Relaxed structures from a DFT study of an ordered monolayer of the amine C10H6F17N (R-NH2 → RNH2*, R = 1H,1H,2H,2H-perfluorodecyl) on bare anatase TiO2(101)

They can include metastable forms, forms that only their symmetry keeps from distorting, and reference structures, such as a clean host or a free molecule. Many lattices were held, and may come from another functional. Learned potentials proposed many of the starting structures, and made any amorphous part.

A slab (10 C, 17 F, 6 H, 1 N, 32 O and 16 Ti atoms), relaxed in rev-vdW-DF2 with the first 12 atoms held:
82
Lattice="1.8875 5.1237 0 -7.5501 0 0 0 0 48" pbc="T T F"
O -3.777 1.525 1
O -0.002 1.525 1
O -5.664 3.627 1.66
O -1.889 3.627 1.66
Ti -3.776 3.12 1.878
Ti -0.001 3.12 1.878
Ti -3.777 0.345 2.408
Ti -0.002 0.345 2.408
O -3.777 5.083 2.402
O -0.002 5.083 2.402
O -3.776 2.171 3.378
O -0.001 2.171 3.378
O -5.666 5.033 4.478
O -1.89 5.036 4.47
Ti -0.003 1.649 5.337
Ti -3.781 1.662 5.336
O -5.667 2.068 5.394
O -1.89 2.067 5.392
O -3.779 3.565 5.974
O -0.003 3.566 5.983
Ti -1.889 3.948 6.032
Ti -5.669 3.944 6.057
O -3.785 0.621 6.886
O 0 0.617 6.892
O -5.66 3.524 8.036
O -1.9 3.531 8.009
Ti -3.786 0.207 8.852
Ti -0.003 0.182 8.86
O -5.669 0.582 8.943
O -1.894 0.589 8.913
O -3.783 2.075 9.529
O -0.004 2.081 9.507
Ti -5.675 2.473 9.629
Ti -1.888 2.478 9.552
O -1.886 4.247 10.417
O -5.683 4.256 10.438
O -1.871 2.007 11.513
O -5.686 2.017 11.582
Ti -1.902 3.869 12.424
O -3.791 4.265 12.449
Ti -5.674 3.824 12.458
O -0.008 4.23 12.486
Ti -1.885 1.086 13.04
O -3.764 0.564 13.245
Ti -5.682 1.05 13.187
O -0.031 0.579 13.271
O -1.967 2.717 13.906
O -5.628 2.728 13.976
H -3.176 4.305 15.144
N -5.675 0.005 15.245
H -4.743 4.763 15.336
H -3.685 1.747 15.374
F -1.77 0.378 15.734
C -5.318 0.794 16.442
C -3.886 1.325 16.369
H -5.998 1.66 16.478
F -1.391 4.11 16.58
C -2.807 0.283 16.658
H -3.77 2.149 17.091
H -5.461 0.212 17.368
F -5.964 4.203 17.515
C -2.184 0.454 18.074
F -1.571 1.675 18.111
C 0.732 4.499 18.546
F 0.051 3.371 18.883
F -3.218 0.462 18.974
F -6.877 0.67 19.387
F -4.759 2.872 19.524
C 1.591 4.92 19.791
C -5.262 3.699 20.493
F -1.104 0.418 20.697
F -3.007 4.439 20.675
F -6.189 3.016 21.221
C -4.085 4.109 21.444
F -3.611 1.787 21.766
F -6.351 0.079 22.169
F -1.266 3.053 22.191
C -3.657 2.977 22.437
C -2.256 3.2 23.096
F -4.579 2.889 23.436
F -2.179 4.437 23.638
F -2.084 2.282 24.072
